DFT results

Formula & Symmetry & Case & Method & Remark & Result \\
\hline
wurtzite Ga0.75Sc0.25N with In on 16.7% of the cation sites & - & stress-free, one quasi-random Ga28Sc12In8N48 cell, single domain & r²SCAN+rVV10 & - & clamped-ion piezoelectric coefficient e33 -0.87 C/m2; internal-strain contribution to the piezoelectric constant e33 2.38 C/m2; clamped-ion elastic modulus C33 360 GPa \\
*(CH$_3$)$_3$CNH$_2$ → *CH$_3$C(CH$_2$)(CH$_3$)NH$_2$ + *H over Cu(111) & - & - & harmonic transition-state theory on r²SCAN+rVV10//rev-vdW-DF2 & the same calculation in rev-vdW-DF2 missed its lab check on barriers & log₁₀ of the forward rate constant k$_f$ (s⁻¹) at 200 °C -1.1; log₁₀ of the forward rate constant k$_f$ (s⁻¹) at 300 °C 1.3; log₁₀ of the forward rate constant k$_f$ (s⁻¹) at 400 °C 2.9; 300 °C reverse rate constant per site at unit coverages, log10(k/s⁻¹) 6.5; log10 of the reactive sticking coefficient at 300 °C -6.4 \\
amorphous MoO3 with 4.1 OH per nm² (a model of molybdenum's native oxide) & - & reaction SiMe3(NMe2) → SiMe3* + NMe2* (SiMe3(NMe2) = (dimethylamino)trimethylsilane), 1.46 nm² cell & optB88-vdW//r²SCAN+rVV10 & r2SCAN+rVV10 missed its lab check on barriers; a lower, reacted state exists; an electron probably moves on adsorption; one patch of a glass that a learned potential made; the adsorbed molecule is an ion & activation energy E$_a$ referenced to the adsorbed state 1.23 eV \\
conversion of adsorbed CHC(CF$_3$)O and adsorbed oxygen into adsorbed CC(CF$_3$)O and adsorbed OH on Rh(211) & - & - & harmonic transition-state theory on RPBE//rev-vdW-DF2 & - & log10(k$_f$/s⁻¹) at 200 °C, per site at unit coverages 3.3; log10(k$_f$/s⁻¹) at 300 °C, per site at unit coverages 5.0; log10(k$_f$/s⁻¹) at 400 °C, per site at unit coverages 6.1; 300 °C reverse rate constant per site at unit coverages, log10(k/s⁻¹) 0.3 \\
amorphous indium gallium zinc oxide with an atomic ratio of In:Ga:Zn = 3:1:1 & - & O atom (bonded to 2 In, 1 Ga and 1 Zn; to 3 In and 1 Ga without the defect; 3.57 Å from the defect) at interstitial H (charge -1; as a hydroxyl; nearest metals Ga at 2.3 Å, In at 2.5 Å, In at 2.5 Å, In at 2.8 Å and Ga at 2.9 Å) & LAK on r²SCAN geometries & such values missed their lab check; a learned potential made the glass; it may ionize in a larger cell; metals trap two of the electrons, and in HSE06 such forms are almost never as stable as charge +1; includes a lasting rearrangement of the glass & ¹⁷O quadrupole coupling constant (C_Q) 1.49 MHz \\
RuAl(110) + 4.0 I/nm² (adsorbed on the bare surface) & - & removal of one surface atom as AlI3(g), 1.00 nm² cell & r²SCAN+rVV10 & not checked against measurements; an upper bound; r2SCAN+rVV10's magnetism here may be an artefact & removal energy at the easiest site found, with any ligands taken from the surface 7.31 eV \\
thermal ALD of TaSi$_2$ on Si-terminated TaSi$_2$(10$\bar{1}$2) using TaF$_5$ and then SiH$_4$ & - & doses: 10 Pa for 2 s then 100 Pa for 10 s, with 5 s purges & a mean-field microkinetic model on r²SCAN+rVV10//rev-vdW-DF2 (worse than guessing on published processes) & this model missed its lab check; some by-products' volatility is assumed; saturation is unsure, as dense layers rebuild the surface; a dose's limit may be the assumed depth at some temperatures & low-temperature edge of the ALD window for temperatures scanned from 50 to 400 °C 175 °C; upper bound of the ALD temperature window, 50–400 °C scan 400 °C \\
polar orthorhombic (Pca21) ZrO2 with Al on 6.25% of the cation sites and Ta on 6.25% of the cation sites & - & stress-free, one quasi-random Zr28Al2Ta2O64 cell, uniform polarization reversal with the polar and spacer layers swapping roles & DFT-PBEsol & not checked against measurements; another path to the same state is lower & ferroelectric switching barrier 63.6 meV per formula unit \\
B-Nb2O5 & C2/c & Al on Nb's site & DFT-r2SCAN & - & shortest Al–O separation, defect charge 0 1.79 Å; Al displacement from the ideal lattice site, charge state 0 0.16 Å; shortest Al–O separation, defect charge -1 1.84 Å; Al displacement from the ideal lattice site, charge state -1 0.23 Å; shortest Al–O separation, defect charge -2 1.85 Å; Al displacement from the ideal lattice site, charge state -2 0.18 Å \\
gaseous SiF(NCO) & - & name: fluoro(isocyanato)silicon & CCSD(T)//ωB97X-D3(BJ) & not checked against measurements & vertical ionisation energy (VIE) 10.32 eV; AIE 9.83 eV; EA (vertical) 0.55 eV; adiabatic electron affinity (EA_a) 0.79 eV; vertical detachment energy of the anion 1.02 eV \\
dissociative electron attachment to gas-phase BBr$_3$(py) yielding BBr$_3$⁻ and pyridine & - & py: pyridine & ωB97M-V//ωB97X-D3(BJ) & not checked against measurements & thermodynamic threshold energy at 0 K 0.45 eV \\
N on O's site in a stack of monoclinic HfO2(010) between Mo(110) electrodes & - & 1.4 Å from the electrode's outer plane at interface 1, at a site bonded to 2 Hf + 2 Mo, 9.4×10¹³ per cm² & DFT-r2SCAN & one site in one model; only its sign was checked against measurements & shift of the metal/oxide barrier for electrons (positive toward higher effective work function) 0.07 eV \\
amorphous indium gallium zinc oxide with an atomic ratio of In:Ga:Zn = 1:4:1 & - & Ga atom (neighbours O at 1.80, 1.80, 1.89 and 1.89 Å; nearest metal Ga at 3.06 Å; 4.73 Å from the defect) at an O vacancy (charge +1; the missing O was bonded to 1 In, 1 Ga and 1 Zn; nearest metals In at 2.0 Å, Ga at 2.1 Å, Zn at 2.2 Å, Ga at 3.3 Å and Ga at 3.7 Å) & LAK on r²SCAN geometries & a learned potential made the glass; this form is never the stable one in HSE06 & s contribution to the local spin moment in the PAW sphere 0.003 electrons; p spin population ρ$_p$ inside the atom's PAW sphere 0.003 electrons; local d spin magnetization in the PAW sphere 0.001 electrons \\
gas-phase reaction GaEtCl2 → GaEtCl + Cl & - & - & PBE0-D3(BJ) & - & d(Ga-Cl) to the leaving ligand in the reactant 2.134 Å; total WMBO to the leaving ligand 0.97; k$_{rel}$ (relaxed force constant) of the bond undergoing dissociation 234 N/m; sum of Bader atomic charges over the leaving ligand in the reactant -0.59 e; ΔE$_{elec}$ for dissociation into unrelaxed fragments 433 kJ/mol \\
aqueous reaction Ge(OH)$_3$-OH + HCl (Ge-O bond cleavage) & - & 3 further explicit waters, etchant at 1 mol/L, its parts already together, associative path & LC-ωPBE-D3(BJ)/SMD//B3LYP-D4 & this method missed its lab check; in ωB97M-V/SMD it lies below a neighboring minimum, so is no barrier from that side & free energy of the hydrogen-transfer transition state TS2 with respect to the isolated reactants at 25 °C 17.3 kJ/mol \\
interstitial O in amorphous In-Ga-O with an In/Ga atomic ratio of 2/1 & - & at a site where it rests at charge 0 as a peroxide ion, with O bonded to In at 2.12 Å, In at 2.19 Å, and O bonded to In at 2.22 Å, In at 2.25 Å, In at 2.35 Å, Fermi level at the conduction band minimum, against ½O2 & DFT-HSE06 & a learned potential made the glass; not checked against measurements, and a related check on crystals missed; one site in one model & energy required to form the defect in charge state 0 0.86 eV; energy required to form the defect in charge state -2 -0.63 eV \\